Relaxed structures from a DFT study of these cases:
- an O vacancy with added N near the interface of amorphous Al2O3 on monolayer MoS2
- an O vacancy near the interface of amorphous Al2O3 on monolayer MoS2

They can include metastable forms and reference structures, such as a clean host or a free molecule. Learned potentials proposed many of the starting structures, and made any amorphous part.

A periodic cell (Al60H8Mo16NO93S32, net moment 1 μB), relaxed in r2SCAN+rVV10:
210
Lattice="12.6898 0 0 0 10.9897 0 0 0 19.6064" pbc="T T T"
S 3.684 1.621 1.53
S 6.853 1.621 1.531
S 10.024 1.618 1.534
S 5.265 4.362 1.531
S 8.437 4.366 1.526
S 11.62 4.364 1.522
S 0.516 7.113 1.508
S 3.692 7.104 1.522
S 6.852 7.11 1.534
S 10.014 7.122 1.522
S 2.111 9.855 1.534
S 5.272 9.859 1.531
S 8.437 9.86 1.53
S 11.583 9.858 1.543
S 0.486 1.63 1.604
S 2.089 4.36 1.555
Mo 2.103 0.704 3.09
Mo 5.268 0.702 3.089
Mo 8.435 0.701 3.087
Mo 11.6 0.692 3.105
Mo 3.683 3.448 3.098
Mo 0.504 3.47 3.124
Mo 6.854 3.451 3.092
Mo 10.029 3.462 3.085
Mo 2.099 6.202 3.081
Mo 5.268 6.189 3.092
Mo 8.441 6.194 3.086
Mo 11.613 6.206 3.063
Mo 0.497 8.94 3.072
Mo 3.695 8.93 3.085
Mo 6.857 8.946 3.09
Mo 10.018 8.945 3.098
S 3.685 1.61 4.645
S 10.023 1.629 4.638
S 11.601 4.407 4.632
S 0.505 7.114 4.634
S 3.683 7.106 4.649
S 6.856 7.112 4.646
S 10.033 7.11 4.64
S 2.09 9.836 4.606
S 5.269 9.859 4.648
S 0.507 1.617 4.662
S 6.853 1.619 4.651
S 2.103 4.386 4.66
S 5.27 4.36 4.655
S 8.443 4.366 4.651
S 11.613 9.848 4.654
S 8.436 9.863 4.657
H 1.931 10.673 6.601
H 8.184 7.198 6.795
H 8.831 1.61 6.941
O 11.438 3.428 7.247
H 3.21 2.296 7.319
O 2.247 2.627 7.36
O 2.244 10.937 7.478
N 11.617 6.548 7.707
O 8.426 7.03 7.717
O 10.501 9.214 7.677
O 12.305 0.637 7.806
O 9.331 1.56 7.759
O 4.731 2.065 7.781
O 0.743 8.91 7.871
Al 11.098 1.954 8.018
O 6.682 4.588 7.988
O 3.916 4.827 8.048
O 1.115 5.317 8.043
Al 12.056 4.762 8.133
Al 1.276 1.346 8.248
Al 10.154 7.609 8.173
Al 11.986 9.877 8.228
Al 0.769 7.132 8.271
O 2.722 7.591 8.304
Al 5.298 3.629 8.39
Al 2.294 4.089 8.403
O 4.541 9.923 8.425
Al 2.49 9.396 8.469
Al 7.11 6.112 8.605
O 5.607 7.169 8.573
Al 5.177 0.633 8.692
Al 3.964 6.444 8.748
O 6.842 1.101 9.138
O 0.492 2.766 9.237
Al 8.587 1.436 9.407
Al 5.507 8.754 9.367
O 2.297 1.119 9.692
O 10.689 1.932 9.768
O 11.579 4.725 9.859
O 10.104 7.205 9.873
O 0.213 7.282 9.984
O 12.018 9.935 10.025
O 2.712 3.81 10.094
O 9.315 0.006 10.168
O 5.303 3.439 10.191
O 2.134 9.666 10.241
O 7.588 6.209 10.309
O 6.863 9.361 10.254
O 4.842 0.583 10.493
O 3.727 6.186 10.509
Al 1.693 2.506 10.624
O 8.023 2.583 10.653
Al 11.812 3.077 10.654
Al 11.517 6.311 10.705
Al 11.075 0.269 10.78
Al 3.117 0.161 10.939
Al 6.217 1.944 10.857
O 4.621 8.6 10.884
Al 0.549 8.824 10.893
Al 4.039 4.489 11.108
Al 8.201 10.086 11.118
Al 8.944 7.131 11.303
O 12.512 1.181 11.374
Al 3.413 7.568 11.629
O 0.567 3.32 11.812
Al 6.849 5.621 11.788
O 9.168 8.816 11.837
Al 5.609 9.967 11.751
O 7.038 0.188 12.007
O 10.59 3.446 12.038
O 10.218 6.151 12.047
O 2.569 1.687 12.115
Al 8.85 3.131 12.075
O 1.746 7.923 12.114
O 5.327 4.998 12.308
O 12.557 5.721 12.251
O 12.047 8.449 12.327
O 3.896 10.38 12.417
O 10.569 10.832 12.507
O 5.851 2.3 12.624
O 2.892 4.404 12.624
O 7.71 4.322 12.686
O 7.755 6.803 12.743
Al 0.693 1.619 12.863
Al 10.54 9.126 13.036
Al 1.013 4.473 13.091
Al 10.955 4.898 13.064
Al 0.441 7.187 13.125
O 8.794 1.817 13.219
O 6.199 9.033 13.18
O 4.003 7.151 13.311
Al 7.064 1.259 13.624
Al 3.195 2.723 13.609
O 1.361 0.059 13.705
Al 10.302 1.076 13.706
Al 6.082 3.832 13.695
Al 3.103 10.837 13.858
Al 3.394 5.613 14.014
O 11.987 1.571 14.094
O 1.47 2.883 14.128
Al 8.121 5.729 14.103
O 1.563 5.905 14.141
Al 4.905 8.412 14.165
O 12.188 4.365 14.307
O 9.649 4.794 14.3
O 4.33 3.897 14.487
O 9.456 8.662 14.473
O 3.707 1.301 14.652
O 12.088 7.173 14.667
O 6.857 2.628 14.829
O 6.562 5.265 14.81
Al 7.489 9.152 14.762
O 6.942 10.913 14.808
O 3.637 9.508 14.914
O 11.701 9.776 14.902
Al 0.237 0.004 15.057
O 9.775 0.458 15.224
Al 12.598 2.857 15.388
O 6.022 8.257 15.499
Al 0.058 5.667 15.663
O 8.48 6.574 15.716
O 3.652 5.89 15.813
Al 10.139 7.149 15.76
Al 9.918 4.365 16.033
Al 12.542 8.41 15.977
Al 10.033 9.823 16.028
O 0.521 1.313 16.241
O 10.813 2.84 16.242
O 1.148 9.668 16.18
Al 4.427 4.351 16.254
Al 4.082 1.451 16.401
O 11.015 5.692 16.401
O 8.249 9.637 16.435
O 0.684 4.142 16.479
Al 2.881 9.542 16.502
Al 7.071 0.035 16.65
Al 7.025 2.769 16.594
Al 7.105 5.526 16.594
O 0.973 7.035 16.614
Al 9.855 1.421 16.691
O 3.36 3.028 16.817
O 8.345 4.143 16.779
O 10.904 8.374 16.771
O 5.735 1.33 16.884
O 5.914 4.108 17.058
Al 2.643 6.636 17.11
O 3.023 0.21 17.202
O 8.162 1.455 17.152
Al 5.578 8.094 17.194
O 3.644 8.162 17.321
O 10.581 0.021 17.488
Al 1.975 3.836 17.619
Al 1.367 0.788 17.666
O 6.339 6.67 17.679
O 5.953 9.805 17.695
H 11.347 10.88 18.075
O 2.629 5.306 18.204
H 5.419 10.253 18.36
O 1.525 2.365 18.546
O 0.377 10.833 18.715
H 0.547 9.921 18.951
H 1.04 2.357 19.392

A periodic cell (Al60H8Mo16NO93S32, net moment 1 μB), relaxed in r2SCAN+rVV10:
210
Lattice="12.6898 0 0 0 10.9897 0 0 0 19.6064" pbc="T T T"
S 3.596 1.656 1.521
S 6.763 1.656 1.52
S 9.933 1.653 1.526
S 1.997 4.395 1.547
S 5.174 4.398 1.522
S 8.346 4.401 1.518
S 11.529 4.399 1.514
S 0.424 7.147 1.498
S 3.601 7.138 1.515
S 6.761 7.146 1.526
S 9.924 7.157 1.513
S 2.024 9.888 1.527
S 5.183 9.893 1.522
S 8.346 9.895 1.522
S 11.493 9.896 1.532
S 0.394 1.668 1.593
Mo 2.012 0.74 3.079
Mo 5.178 0.737 3.079
Mo 8.344 0.736 3.079
Mo 11.509 0.729 3.097
Mo 0.413 3.504 3.116
Mo 3.592 3.483 3.089
Mo 6.763 3.486 3.082
Mo 9.937 3.496 3.076
Mo 2.008 6.236 3.073
Mo 5.177 6.224 3.084
Mo 8.35 6.23 3.077
Mo 11.522 6.24 3.054
Mo 0.406 8.974 3.06
Mo 3.606 8.964 3.077
Mo 6.768 8.98 3.083
Mo 9.928 8.982 3.089
S 3.596 1.645 4.633
S 6.761 1.654 4.642
S 9.928 1.664 4.633
S 5.178 4.394 4.647
S 8.351 4.401 4.641
S 11.509 4.441 4.624
S 0.413 7.149 4.624
S 3.593 7.14 4.641
S 6.766 7.146 4.639
S 9.942 7.146 4.63
S 1.997 9.872 4.592
S 5.179 9.895 4.64
S 8.346 9.898 4.649
S 11.524 9.885 4.643
S 0.418 1.652 4.654
S 2.012 4.42 4.652
H 1.953 10.649 6.579
H 8.174 7.188 6.788
H 8.998 1.951 7.043
H 3.217 2.328 7.303
O 2.247 2.639 7.348
O 11.423 3.457 7.278
O 2.289 10.926 7.445
O 10.492 9.25 7.647
N 11.612 6.618 7.677
O 8.411 7.032 7.713
O 12.351 0.644 7.818
O 9.42 1.642 7.85
O 4.719 2.053 7.773
O 0.761 8.929 7.85
O 6.649 4.579 7.995
O 1.098 5.335 8.046
Al 11.214 1.997 8.132
O 3.865 4.798 8.099
Al 12.031 4.843 8.074
Al 1.334 1.325 8.222
Al 10.135 7.653 8.162
Al 11.991 9.882 8.206
Al 0.784 7.159 8.267
O 2.722 7.587 8.301
Al 5.26 3.62 8.396
O 4.538 9.904 8.435
Al 2.218 4.056 8.467
Al 2.518 9.396 8.46
Al 7.096 6.103 8.602
O 5.591 7.152 8.583
Al 5.147 0.623 8.692
Al 3.942 6.425 8.761
O 6.818 1.08 9.122
O 0.51 2.779 9.212
Al 8.534 1.408 9.395
Al 5.519 8.741 9.375
O 2.359 1.11 9.661
O 11.569 4.834 9.812
O 10.867 1.931 9.9
O 10.088 7.256 9.865
O 0.232 7.314 9.978
O 12.008 9.905 9.994
O 9.355 0.049 10.165
O 5.27 3.409 10.193
O 2.646 3.765 10.155
O 6.888 9.355 10.245
O 2.159 9.658 10.233
O 7.59 6.206 10.303
O 4.854 0.557 10.506
O 3.696 6.173 10.521
Al 1.628 2.398 10.647
O 8.017 2.58 10.633
Al 11.791 3.277 10.641
Al 11.516 6.407 10.708
Al 11.209 0.293 10.801
Al 6.199 1.935 10.861
O 4.649 8.578 10.899
Al 0.57 8.857 10.889
Al 3.123 0.148 10.952
Al 4.001 4.465 11.11
Al 8.23 10.112 11.092
Al 8.927 7.161 11.3
O 0.14 0.927 11.385
Al 3.418 7.566 11.637
O 0.495 3.255 11.825
Al 6.838 5.621 11.778
O 9.168 8.844 11.842
Al 5.629 9.96 11.755
O 7.056 0.19 12
O 10.565 3.537 12.004
O 2.608 1.677 12.141
Al 8.844 3.138 12.054
O 10.232 6.225 12.057
O 1.754 7.937 12.123
O 12.563 5.714 12.232
O 5.317 4.984 12.293
O 12.049 8.438 12.307
O 3.908 10.357 12.429
O 10.63 10.85 12.495
O 5.865 2.296 12.627
O 2.873 4.398 12.638
O 7.709 4.328 12.676
O 7.741 6.811 12.73
Al 0.749 1.552 12.904
Al 10.551 9.134 13.021
Al 1 4.446 13.082
Al 10.949 4.95 13.066
Al 0.451 7.183 13.118
O 8.822 1.826 13.203
O 6.21 9.034 13.193
O 4.005 7.146 13.321
Al 7.084 1.264 13.622
Al 3.207 2.72 13.617
Al 10.319 1.07 13.706
Al 6.087 3.834 13.69
O 1.413 0.046 13.794
Al 3.15 10.838 13.882
Al 3.38 5.61 14.018
O 12.003 1.564 14.083
O 1.477 2.871 14.131
Al 8.113 5.749 14.098
O 1.55 5.895 14.139
Al 4.913 8.406 14.173
O 12.181 4.363 14.294
O 9.647 4.827 14.295
O 4.337 3.901 14.486
O 9.469 8.67 14.466
O 3.744 1.309 14.665
O 12.088 7.171 14.657
O 6.878 2.635 14.824
O 6.561 5.272 14.804
Al 7.494 9.156 14.76
O 6.953 10.921 14.807
O 3.659 9.506 14.941
O 11.718 9.771 14.91
Al 0.258 10.976 15.103
O 9.78 0.451 15.216
Al 12.599 2.853 15.379
O 6.032 8.256 15.507
Al 0.065 5.663 15.651
O 8.474 6.592 15.711
O 3.644 5.886 15.817
Al 10.141 7.148 15.751
Al 9.921 4.368 16.022
Al 12.545 8.399 15.984
Al 10.04 9.818 16.025
O 10.812 2.839 16.22
O 1.146 9.659 16.23
O 0.512 1.318 16.259
Al 4.431 4.352 16.252
Al 4.092 1.456 16.416
O 11.02 5.691 16.393
O 8.256 9.64 16.433
O 0.686 4.138 16.47
Al 2.887 9.545 16.522
Al 7.078 0.039 16.65
Al 7.035 2.774 16.59
Al 7.108 5.533 16.59
O 0.975 7.027 16.608
Al 9.861 1.419 16.681
O 3.365 3.033 16.824
O 8.351 4.152 16.773
O 10.905 8.367 16.77
O 5.747 1.337 16.89
O 8.172 1.46 17.147
O 5.92 4.111 17.052
Al 2.643 6.636 17.117
O 3.023 0.219 17.213
Al 5.583 8.095 17.199
O 3.647 8.159 17.334
O 10.589 0.022 17.479
Al 1.973 3.84 17.617
Al 1.366 0.797 17.683
O 6.34 6.669 17.683
O 5.959 9.807 17.697
H 11.352 10.889 18.072
O 2.621 5.309 18.212
H 5.441 10.25 18.379
O 1.526 2.377 18.556
O 0.364 10.853 18.731
H 0.519 9.931 18.939
H 1.017 2.38 19.389

A periodic cell (Al60H8Mo16NO93S32, charge +1), relaxed in r2SCAN+rVV10:
210
Lattice="12.6898 0 0 0 10.9897 0 0 0 19.6064" pbc="T T T"
S 4.03 6.937 1.541
S 10.361 1.449 1.582
S 0.823 1.453 1.64
S 4.016 1.451 1.551
S 7.199 1.45 1.567
S 2.433 4.199 1.568
S 5.612 4.193 1.557
S 8.783 4.196 1.576
S 11.952 4.202 1.568
S 7.201 6.938 1.57
S 0.839 6.951 1.555
S 10.354 6.951 1.583
S 2.428 9.69 1.555
S 5.613 9.69 1.556
S 8.782 9.691 1.577
S 11.911 9.683 1.604
Mo 2.442 0.533 3.12
Mo 5.604 0.535 3.113
Mo 8.773 0.532 3.136
Mo 0.851 3.304 3.146
Mo 4.022 3.282 3.116
Mo 7.192 3.28 3.128
Mo 10.37 3.285 3.137
Mo 2.439 6.04 3.104
Mo 5.604 6.021 3.116
Mo 8.781 6.022 3.138
Mo 11.952 6.036 3.123
Mo 0.835 8.775 3.119
Mo 4.029 8.766 3.103
Mo 7.194 8.778 3.122
Mo 11.931 0.527 3.151
Mo 10.35 8.773 3.159
S 2.44 9.669 4.643
S 4.022 1.447 4.666
S 7.179 1.448 4.686
S 0.847 1.453 4.688
S 10.355 1.455 4.7
S 2.449 4.228 4.67
S 5.601 4.193 4.68
S 8.777 4.188 4.697
S 11.958 4.22 4.674
S 4.023 6.944 4.669
S 7.183 6.944 4.676
S 10.366 6.935 4.705
S 0.856 6.951 4.68
S 5.6 9.692 4.671
S 8.76 9.694 4.703
S 11.95 9.685 4.703
H 2.161 10.776 6.51
H 8.242 7.158 6.8
H 3.296 2.387 7.269
H 9.153 2.451 7.303
O 2.305 2.701 7.265
O 11.283 3.615 7.344
O 2.331 0.035 7.431
O 10.482 9.29 7.583
O 4.702 2.163 7.745
O 8.456 7.063 7.744
O 12.348 0.72 7.779
O 0.788 9.013 7.795
O 1.116 5.395 7.873
O 9.462 1.832 7.977
O 6.691 4.651 8.031
O 3.912 4.912 8.022
N 11.706 6.756 8.044
Al 0.904 7.229 8.029
Al 1.328 1.422 8.107
Al 11.986 9.945 8.112
Al 11.318 2.132 8.235
Al 12.064 4.876 8.21
Al 2.277 4.166 8.282
O 2.726 7.667 8.265
Al 10.109 7.77 8.275
Al 5.281 3.716 8.374
O 4.512 9.973 8.423
Al 2.508 9.498 8.452
Al 5.091 0.704 8.639
Al 7.107 6.186 8.633
O 5.601 7.248 8.581
Al 3.966 6.519 8.731
O 0.445 2.901 9.03
O 6.746 1.132 9.074
Al 8.425 1.443 9.375
Al 5.492 8.831 9.384
O 12.469 7.064 9.468
O 2.209 1.242 9.638
O 11.341 4.784 9.868
O 11.89 9.887 9.89
O 11.012 1.851 10.039
O 2.566 3.953 10.025
O 9.895 7.365 9.957
O 9.246 0.083 10.143
O 5.198 3.531 10.179
O 2.136 9.822 10.206
O 6.824 9.422 10.318
O 4.746 0.733 10.431
O 7.474 6.29 10.364
Al 1.579 2.622 10.507
O 3.628 6.281 10.478
O 7.92 2.593 10.657
Al 11.27 6.401 10.696
Al 11.045 0.194 10.797
Al 11.519 3.334 10.789
Al 3.064 0.317 10.924
Al 6.073 2.02 10.854
O 4.566 8.666 10.881
Al 3.91 4.576 11.071
Al 0.505 9.511 11.145
Al 8.155 10.197 11.179
Al 8.77 7.261 11.393
O 0.14 0.308 11.614
Al 3.285 7.684 11.572
O 0.319 3.085 11.751
Al 6.692 5.701 11.813
Al 5.554 9.975 11.799
O 6.926 0.244 12.048
O 1.582 8.066 11.967
O 9.046 8.916 11.96
O 2.486 1.764 12.066
Al 8.64 3.172 12.124
O 10.36 3.573 12.105
O 12.452 5.729 12.101
O 10.079 6.269 12.1
O 11.916 8.528 12.245
O 5.159 5.081 12.313
O 3.854 10.493 12.399
O 2.721 4.42 12.539
O 10.4 10.914 12.486
O 5.725 2.369 12.618
O 7.531 4.388 12.703
O 7.59 6.872 12.796
Al 0.695 1.476 12.852
Al 0.856 4.448 13.019
Al 0.314 7.23 12.989
Al 10.754 5.016 13.124
Al 10.481 9.212 13.139
O 6.081 9.055 13.239
O 8.651 1.882 13.287
O 3.821 7.234 13.268
Al 3.085 2.775 13.575
Al 10.176 1.128 13.718
Al 6.907 1.315 13.66
Al 5.922 3.898 13.705
O 1.407 0.108 13.869
Al 3.236 5.665 13.949
Al 3.133 10.896 13.897
O 11.897 1.576 14.007
O 1.413 5.934 14.017
O 1.344 2.906 14.061
O 12.043 4.397 14.221
Al 7.933 5.811 14.163
Al 4.78 8.401 14.2
O 9.461 4.881 14.334
O 4.159 3.989 14.446
O 9.324 8.692 14.542
O 3.683 1.397 14.639
O 11.962 7.185 14.552
O 11.621 9.773 14.746
O 6.676 2.691 14.846
O 6.379 5.33 14.838
Al 7.335 9.199 14.802
O 6.792 10.965 14.841
O 3.559 9.544 14.941
Al 0.143 0.002 15.069
O 9.69 0.46 15.228
Al 12.462 2.874 15.318
O 5.89 8.276 15.541
Al 12.607 5.705 15.586
O 3.493 5.974 15.755
O 8.296 6.634 15.779
Al 9.951 7.209 15.781
Al 12.415 8.415 15.883
Al 9.755 4.417 16.054
Al 9.857 9.857 16.085
O 0.333 1.349 16.226
O 10.655 2.882 16.166
Al 4.265 4.436 16.227
O 0.986 9.683 16.185
Al 3.952 1.53 16.412
O 0.537 4.177 16.392
O 10.875 5.75 16.352
O 0.826 7.056 16.521
Al 2.728 9.603 16.5
O 8.091 9.692 16.478
Al 6.867 2.826 16.613
Al 6.927 5.58 16.647
Al 6.912 0.094 16.684
Al 9.726 1.462 16.68
O 10.808 8.431 16.727
O 3.203 3.101 16.777
O 8.184 4.2 16.807
O 5.596 1.396 16.93
O 8.032 1.511 17.125
O 5.739 4.164 17.056
Al 2.486 6.695 17.068
O 2.853 0.288 17.158
Al 5.406 8.143 17.231
O 3.473 8.216 17.324
O 10.44 0.06 17.498
Al 1.805 3.898 17.57
Al 1.199 0.861 17.658
O 6.15 6.715 17.729
O 5.777 9.863 17.701
H 11.204 10.923 18.092
O 2.462 5.364 18.151
H 5.284 10.302 18.403
O 1.327 2.448 18.504
O 0.248 10.877 18.705
H 0.405 9.956 18.915
H 1.068 2.415 19.443

A periodic cell (Al60H8Mo16NO93S32, charge +2, net moment 1 μB), relaxed in r2SCAN+rVV10:
210
Lattice="12.6898 0 0 0 10.9897 0 0 0 19.6064" pbc="T T T"
S 3.986 1.408 1.548
S 5.578 4.153 1.544
S 11.927 4.156 1.548
S 0.818 6.908 1.534
S 3.999 6.9 1.53
S 7.165 6.901 1.546
S 2.404 9.651 1.549
S 5.579 9.654 1.547
S 0.797 1.405 1.632
S 7.163 1.409 1.557
S 10.336 1.405 1.565
S 2.406 4.155 1.565
S 8.75 4.155 1.552
S 10.326 6.913 1.551
S 11.892 9.645 1.578
S 8.75 9.654 1.554
Mo 2.411 0.489 3.114
Mo 5.571 0.494 3.107
Mo 8.744 0.491 3.115
Mo 11.907 0.479 3.134
Mo 3.995 3.241 3.108
Mo 7.162 3.246 3.109
Mo 10.339 3.249 3.113
Mo 0.819 3.259 3.135
Mo 2.411 5.997 3.09
Mo 5.574 5.983 3.097
Mo 8.748 5.984 3.105
Mo 11.921 5.995 3.093
Mo 0.808 8.731 3.099
Mo 3.999 8.725 3.093
Mo 7.162 8.739 3.1
Mo 10.323 8.734 3.125
S 11.92 4.184 4.643
S 0.822 6.905 4.65
S 7.156 6.905 4.647
S 2.409 9.622 4.635
S 0.816 1.409 4.673
S 3.991 1.407 4.66
S 7.155 1.414 4.666
S 10.333 1.417 4.667
S 2.419 4.185 4.656
S 5.577 4.159 4.662
S 8.749 4.158 4.668
S 3.996 6.901 4.653
S 10.335 6.897 4.661
S 5.574 9.647 4.657
S 11.92 9.633 4.678
S 8.735 9.65 4.673
H 1.909 10.749 6.568
H 8.123 7.196 6.781
H 8.636 1.519 6.928
H 3.193 2.355 7.317
O 2.217 2.702 7.337
O 11.329 3.491 7.257
O 2.188 0.027 7.453
N 11.624 6.865 7.61
O 9.187 1.558 7.714
O 8.365 7.093 7.716
O 10.501 9.246 7.653
O 12.224 0.714 7.778
O 4.663 2.151 7.758
Al 10.929 1.969 7.944
O 0.727 8.973 7.857
O 6.677 4.652 7.991
O 3.938 4.93 7.995
O 1.057 5.352 8.03
Al 1.204 1.423 8.191
Al 10.011 7.706 8.225
Al 11.977 9.943 8.225
Al 2.363 4.188 8.324
Al 0.815 7.19 8.27
O 2.687 7.64 8.288
Al 5.298 3.691 8.387
Al 12.273 4.378 8.383
O 4.464 9.987 8.412
Al 2.473 9.476 8.459
Al 7.064 6.176 8.636
O 5.582 7.257 8.568
Al 5.101 0.711 8.676
Al 3.96 6.527 8.748
O 6.757 1.175 9.123
O 0.401 2.908 9.151
Al 8.502 1.505 9.415
Al 5.452 8.837 9.374
O 2.119 1.206 9.684
O 10.549 2.012 9.704
O 11.488 4.763 9.894
O 0.126 7.331 9.93
O 10.022 7.268 9.889
O 2.659 3.899 10.03
O 11.957 10.007 10.013
O 9.216 0.053 10.166
O 5.24 3.52 10.18
O 2.063 9.743 10.213
O 7.514 6.286 10.338
O 6.794 9.432 10.271
O 4.716 0.699 10.449
O 3.675 6.249 10.488
Al 1.614 2.639 10.594
O 7.923 2.632 10.672
Al 11.437 6.367 10.719
Al 10.951 0.289 10.779
Al 11.631 3.076 10.752
Al 3.01 0.26 10.922
Al 6.115 2.002 10.867
O 4.541 8.665 10.874
Al 0.482 8.874 10.878
Al 3.973 4.557 11.104
Al 8.116 10.152 11.164
O 12.311 1.318 11.349
Al 8.857 7.206 11.348
Al 3.347 7.618 11.624
O 0.468 3.402 11.768
Al 6.76 5.697 11.813
Al 5.512 10.013 11.776
O 9.097 8.884 11.874
O 6.916 0.256 12.012
O 10.129 6.206 12.046
O 2.451 1.768 12.072
Al 8.715 3.187 12.11
O 10.454 3.502 12.081
O 1.668 7.966 12.068
O 12.469 5.787 12.233
O 5.234 5.072 12.313
O 11.972 8.504 12.296
O 3.804 10.473 12.392
O 10.468 10.889 12.508
O 5.732 2.368 12.627
O 2.8 4.456 12.589
O 7.597 4.389 12.713
Al 0.589 1.69 12.834
O 7.665 6.872 12.775
Al 0.915 4.539 13.075
Al 10.84 4.974 13.089
Al 0.368 7.244 13.11
Al 10.497 9.194 13.1
O 8.671 1.863 13.238
O 6.093 9.083 13.197
O 3.91 7.204 13.308
Al 6.937 1.319 13.643
Al 3.094 2.785 13.589
O 1.253 0.124 13.655
Al 10.191 1.136 13.705
Al 5.972 3.9 13.705
Al 2.999 10.891 13.841
Al 3.298 5.666 14.012
O 11.882 1.634 14.069
O 1.362 2.946 14.093
Al 8.001 5.801 14.144
O 1.477 5.963 14.116
Al 4.802 8.455 14.184
O 12.085 4.432 14.293
O 9.536 4.879 14.32
O 4.215 3.964 14.479
O 9.351 8.706 14.506
O 3.594 1.361 14.633
O 12.007 7.229 14.638
O 6.734 2.691 14.84
O 6.438 5.331 14.834
Al 7.382 9.205 14.786
O 11.599 9.815 14.816
O 6.834 10.967 14.819
O 3.517 9.556 14.894
Al 0.123 0.065 15.012
O 9.688 0.509 15.23
Al 12.486 2.918 15.373
O 5.914 8.31 15.52
Al 12.637 5.731 15.658
O 3.541 5.946 15.821
O 8.35 6.64 15.76
Al 10.002 7.224 15.792
Al 12.442 8.462 15.938
Al 9.914 9.885 16.043
Al 9.807 4.436 16.05
O 0.407 1.365 16.211
O 10.704 2.908 16.229
Al 4.326 4.409 16.248
O 1.022 9.741 16.159
Al 3.971 1.515 16.385
O 10.906 5.771 16.4
O 0.575 4.202 16.459
Al 2.761 9.599 16.484
O 8.139 9.7 16.458
Al 6.913 2.833 16.605
Al 6.984 5.59 16.629
O 0.868 7.101 16.599
Al 6.957 0.1 16.661
Al 9.748 1.491 16.688
O 3.25 3.092 16.809
O 8.233 4.207 16.797
O 10.822 8.456 16.76
O 5.621 1.393 16.888
O 5.801 4.17 17.079
Al 2.53 6.693 17.114
O 2.913 0.268 17.176
O 8.056 1.518 17.151
Al 5.458 8.162 17.213
O 3.524 8.227 17.322
O 10.481 0.092 17.491
Al 1.251 0.835 17.637
Al 1.86 3.897 17.603
O 6.217 6.74 17.717
O 5.835 9.878 17.705
H 11.226 10.959 18.1
O 2.483 5.37 18.223
H 5.234 10.363 18.28
O 1.389 2.42 18.519
H 0.38 9.897 18.718
O 0.347 10.855 18.746
H 0.972 2.416 19.393
